{"formula": "amorphous InGaZnO4 with a low mass density of 5.53 g cm⁻³", "case": "O atom (neighbours Ga at 2.10 Å (which has 4 O), In at 2.13 Å (5 O), In at 2.13 Å (6 O), In at 2.19 Å (6 O); 3.84 Å from the defect) at interstitial H (charge -1; as H on metal; nearest metals Ga at 1.7 Å, Zn at 1.8 Å, Zn at 2.1 Å, Zn at 3.3 Å and Ga at 3.7 Å)", "xc": "LAK on r²SCAN geometries", "remark": "such values missed their lab check; a learned potential made the glass; usually not the lowest form at this charge; includes a lasting rearrangement of the glass", "C_Q(¹⁷O) [MHz]": -1.80, "η (EFG)": 0.45}